{"formula": "NH₂ on EtCp-precovered Ir(111) (1.9 EtCp/nm²)", "case": "simulation cell of 1.61 nm² in the surface plane", "xc": "rev-vdW-DF2", "shortest bond from adsorbate N to surface Ir [Å]": 2.10, "N-H bond length within the adsorbate [Å]": 1.02}
{"formula": "NH₃ adsorbate on a clean IrO₂(110) substrate", "case": "molecular adsorbate, areal density 0.83 nm⁻²", "xc": "vdW-DF2", "remark": "the thin slab distorts", "shortest bond from adsorbate N to surface Ir [Å]": 2.14}